[GGA-PBEsol] FeCoPt (P3m1, #156) (remark: doubtful): DOS within ~0.2 eV of E_F = 1.186 states/eV per atom, degree of spin polarisation around E_F = -65.28 %
[GGA-PBEsol] HfZrN₂ (P4/mmm, #123), cell parameters taken from HfTiN₂: DOS within ~0.2 eV of E_F = 0.265 states/eV per atom, average v_F = 11.44 10⁵ m/s
[r²SCAN] IrTe2 (P-3m1), +1.5% biaxial strain in the (11-20) plane: DOS within ~0.2 eV of E_F = 0.548 states/eV per atom, average v_F = 5.723 10⁵ m/s
[DFT-LDA] B₂NAs (R3m, #160): DOS within ~0.2 eV of E_F = 0.041 states/eV per atom
[DFT-LDA] Pt₃IrGe₂Si₂ (Pm, #6): DOS within ~0.2 eV of E_F = 0.251 states/eV per atom
[GGA-PBE] AlCoPtNi (Pmmm, #47), uniaxial strain ε = +1% along [001]: DOS within ~0.2 eV of E_F = 1.001 states/eV per atom, average v_F = 2.286 10⁵ m/s, degree of spin polarisation around E_F = -69.24 %, highest spin moment of any atom = 1.360 μ_B
[PBE+D3(BJ)] AgF₂ (Fm3̄m, #225): DOS within ~0.2 eV of E_F = 2.025 states/eV per atom, average v_F = 1.051 10⁵ m/s, energy per atom referenced to the Pbca structure = 154.7 meV/atom
[GGA-PBEsol] Ni₂AuAg (Pmm2, #25), uniaxial strain ε = -1% along [100]: DOS within ~0.2 eV of E_F = 1.170 states/eV per atom, average v_F = 2.368 10⁵ m/s, degree of spin polarisation around E_F = -59.70 %, highest spin moment of any atom = 0.352 μ_B, energy difference ΔE with respect to the unstrained lattice = 0.769 meV/atom, uniaxial stress (tension positive) = -1.688 GPa
[GGA-PBEsol] CuGaCr₂Se₆ (R3, #146), uniaxially strained by +1% along [0001], zero transverse strain: DOS within ~0.2 eV of E_F = 0.336 states/eV per atom, degree of spin polarisation around E_F = 54.95 %, highest spin moment of any atom = 2.536 μ_B, energy difference ΔE with respect to the unstrained lattice = 0.220 meV/atom, uniaxial stress (tension positive) = 0.435 GPa
[AM05] Mo₃Al (Pm3̄n, #223), cell parameters taken from V₃Al: DOS within ~0.2 eV of E_F = 0.324 states/eV per atom
[optB86b-vdW] TiSi (Cmmm, #65): DOS within ~0.2 eV of E_F = 0.563 states/eV per atom, average v_F = 4.299 10⁵ m/s
[AM05] MnCoPd2 (Pmmm), +1% uniaxial strain along [001], other dimensions held: DOS within ~0.2 eV of E_F = 0.874 states/eV per atom, average v_F = 2.927 10⁵ m/s, degree of spin polarisation around E_F = -60.40 %, highest spin moment of any atom = 3.576 μ_B, energy difference ΔE with respect to the unstrained lattice = 1.313 meV/atom, uniaxial stress (tension positive) = 3.184 GPa
[revTPSS] Pt₃NiGeSi₃ (Pm, #6): DOS within ~0.2 eV of E_F = 0.288 states/eV per atom
[GGA-PBE] Ru: DOS within ~0.2 eV of E_F = 0.819 states/eV per atom, average v_F = 6.423 10⁵ m/s
[BLYP] Pb₂SnRuO₆ (P4/mmm, #123): DOS within ~0.2 eV of E_F = 0.430 states/eV per atom
[PBE+D3(BJ)] NbWS₃Se (P3m1, #156), uniaxial strain ε = -1% along [112̄0]: DOS within ~0.2 eV of E_F = 0.449 states/eV per atom, energy difference ΔE with respect to the unstrained lattice = 1.087 meV/atom, uniaxial stress (tension positive) = -1.945 GPa
[GGA-PBE] IrSn₂ (Fm3̄m, #225): DOS within ~0.2 eV of E_F = 0.470 states/eV per atom, average v_F = 7.191 10⁵ m/s, Voigt–Reuss–Hill shear modulus = 33.60 GPa, Hill Young's modulus E_H = 91.68 GPa, second-order elastic constant C11 = 163.6 GPa, second-order elastic constant C12 = 87.17 GPa
[revTPSS] MgIn (P4/mmm, #123), ε_biax = -1% in the (110) plane: DOS within ~0.2 eV of E_F = 0.386 states/eV per atom, average v_F = 13.00 10⁵ m/s, energy difference ΔE with respect to the unstrained lattice = 2.045 meV/atom, average in-plane stress (tensile positive) = -1.067 GPa
[vdW-DF-cx] TaP (P6̄2m, #189): DOS within ~0.2 eV of E_F = 0.353 states/eV per atom
[GGA-PBEsol] CoCu (R3̄m, #166) (remark: doubtful): DOS within ~0.2 eV of E_F = 0.988 states/eV per atom, degree of spin polarisation around E_F = -64.95 %
[DFT-LDA] TaZr₂C₂N (P3m1, #156), cell parameters taken from HfZr₂C₂N: DOS within ~0.2 eV of E_F = 0.313 states/eV per atom
[GGA-PBE] TiTaMo₄ (Amm2, #38), uniaxial strain ε = +1.6% along [001]: DOS within ~0.2 eV of E_F = 0.654 states/eV per atom, energy difference ΔE with respect to the unstrained lattice = 2.800 meV/atom, uniaxial stress (tension positive) = 3.375 GPa
[PW91] MnP-type CrP: DOS within ~0.2 eV of E_F = 0.813 states/eV per atom
[r²SCAN] SrAg₂ (Imma, #74), ε_biax = +2% in the (001) plane: DOS within ~0.2 eV of E_F = 0.367 states/eV per atom
[r²SCAN] Co₂FeCd (Fm3̄m, #225), cell parameters taken from Co₂FeAl: DOS within ~0.2 eV of E_F = 0.835 states/eV per atom, average v_F = 3.215 10⁵ m/s, degree of spin polarisation around E_F = -64.10 %, highest spin moment of any atom = 2.833 μ_B
[GGA-PBE] D019 Ti3In (P63/mmc) (remark: doubtful): DOS within ~0.2 eV of E_F = 0.868 states/eV per atom
[WC] HfWSe₂Te₂, two-dimensional structure: DOS within ~0.2 eV of E_F = 0.568 states/eV per atom
[GGA-PBEsol] TaNbAsP (Imm2, #44): DOS within ~0.2 eV of E_F = 0.152 states/eV per atom, average v_F = 3.489 10⁵ m/s
[r²SCAN] CaCu5-type LaCu₅ (P6/mmm, #191): DOS within ~0.2 eV of E_F = 0.652 states/eV per atom
[GGA-PBEsol] InGa2Sb2Bi (P3m1) (remark: doubtful): DOS within ~0.2 eV of E_F = 0.044 states/eV per atom
[PW91] Ti₃Co₃GeSi₂ (P6̄2m, #189), ε_biax = +0.8% in the (0001) plane: DOS within ~0.2 eV of E_F = 0.819 states/eV per atom
[GGA-PBE] NiFe (R3̄m, #166), uniaxial strain ε = +0.5% along [0001]: DOS within ~0.2 eV of E_F = 0.824 states/eV per atom, average v_F = 3.766 10⁵ m/s, degree of spin polarisation around E_F = -58.64 %, highest spin moment of any atom = 2.568 μ_B [measured: unstrained Fe0.5Ni0.5 (alloy, Fm-3m): ordered moment 2.54 μB (single crystal, for Fe, 300 K, disordered, neutron scattering)]